Simulation summary

| Compound | Case | Theory | Remark | Result |
|---|---|---|---|---|
| the gas-phase insertion WH2Cp2 + GeH2 → WH(GeH3)Cp2 | - | PW6B95-D3(BJ)//ωB97X-D3(BJ) | the same calculation in ωB97M-V missed its lab check on transition metals' reaction enthalpies | molar reaction enthalpy ΔrH at T = 298 K -203.3 kJ/mol |
| the gas-phase oxidative addition Pt(PF3)3 + CH4 → PtH(CH3)(PF3)3 | - | ωB97M-V//ωB97X-D3(BJ) | this method missed its lab check on transition metals' reaction enthalpies; the path may end in a higher isomer of the product | molar reaction enthalpy ΔrH at T = 298 K 70.2 kJ/mol; molar Gibbs energy change on reaction at 100 °C and a pressure of 1 bar 123.3 kJ/mol; molar Gibbs energy change on reaction at 200 °C and a pressure of 1 bar 137.4 kJ/mol; molar Gibbs energy change on reaction at 300 °C and a pressure of 1 bar 151.3 kJ/mol; molar Gibbs energy change on reaction at 400 °C and a pressure of 1 bar 164.8 kJ/mol |
| ligand redistribution ReF6(g) + AlH3(g) → ReHF5(g) + AlH2F(g) | - | CCSD(T)//ωB97X-D3(BJ) | not checked against measurements; strong spin-orbit coupling is left out | molar reaction enthalpy ΔrH at T = 298 K -117.4 kJ/mol |
| the gas-phase reaction Ru(C2H5)Cp(CO)2 + Si(OH)(OSiH3)3 → Ru(OSi(OSiH3)3)Cp(CO)2 + C2H6 | second reactant: a molecular model of a lone silanol; surface modeled: silica | ωB97M-V//ωB97X-D3(BJ) | not checked against measurements | molar reaction enthalpy ΔrH at T = 298 K -32.1 kJ/mol; molar Gibbs energy change on reaction at 100 °C and a pressure of 1 bar -9.3 kJ/mol; molar Gibbs energy change on reaction at 200 °C and a pressure of 1 bar -2.5 kJ/mol; molar Gibbs energy change on reaction at 300 °C and a pressure of 1 bar 4.4 kJ/mol; molar Gibbs energy change on reaction at 400 °C and a pressure of 1 bar 11.5 kJ/mol |
| gas-phase conversion of TaF4I to TaF3I2 via protonolysis by HI with release of HF | - | ωB97M-V//ωB97X-D3(BJ) | this method missed its lab check on transition metals' reaction enthalpies | molar reaction enthalpy ΔrH at T = 298 K 52.3 kJ/mol; molar Gibbs energy change on reaction at 100 °C and a pressure of 1 bar 54.9 kJ/mol; molar Gibbs energy change on reaction at 200 °C and a pressure of 1 bar 55.7 kJ/mol; molar Gibbs energy change on reaction at 300 °C and a pressure of 1 bar 56.6 kJ/mol; molar Gibbs energy change on reaction at 400 °C and a pressure of 1 bar 57.5 kJ/mol |
| gas-phase ligand exchange Ru(acac)2(CO)2 + Al(CH3)2Cl → Ru(acac)Cl(CO)2 + Al(acac)(CH3)2 | acac: acetylacetonate | ωB97M-V//ωB97X-D3(BJ) | not checked against measurements | molar reaction enthalpy ΔrH at T = 298 K -24.3 kJ/mol; molar Gibbs energy change on reaction at 100 °C and a pressure of 1 bar -30.3 kJ/mol; molar Gibbs energy change on reaction at 200 °C and a pressure of 1 bar -32.6 kJ/mol; molar Gibbs energy change on reaction at 300 °C and a pressure of 1 bar -35.0 kJ/mol; molar Gibbs energy change on reaction at 400 °C and a pressure of 1 bar -37.5 kJ/mol |
| ligand redistribution SiHCl3(g) + In(CH3)3(g) → SiHCl2CH3(g) + In(CH3)2Cl(g) | - | PBE0-D3(BJ)//ωB97X-D3(BJ) | not checked against measurements | molar reaction enthalpy ΔrH at T = 298 K -85.9 kJ/mol |
| ligand redistribution Ga(C2H5)(CH3)2(g) + Zn(C2H5)2(g) → Ga(C2H5)2(CH3)(g) + Zn(C2H5)(CH3)(g) | - | r2SCAN-D4//ωB97X-D3(BJ) | not checked against measurements | molar reaction enthalpy ΔrH at T = 298 K -5.4 kJ/mol |